Crystal & System & Method & Remark & log10(kf/s⁻¹) at 200 °C & log10(kf/s⁻¹) at 300 °C & log10(kf/s⁻¹) at 400 °C & log10 of the reverse rate coefficient in s⁻¹ per surface site at 300 °C, for unit coverages of the reacting species \\
\hline
adsorbed CH3CH2OH → adsorbed CH3CHOH + adsorbed H on Rh(111) bearing 2.5 Me-amd ligands per nm² & 1.57 nm² cell, Me-amd: N,N'-dimethylacetamidinate & harmonic transition-state theory on optB88-vdW//rev-vdW-DF2 & the same calculation in rev-vdW-DF2 missed its lab check on clean surfaces' barriers & 4.2 & 5.6 & 6.6 & 6.8 \\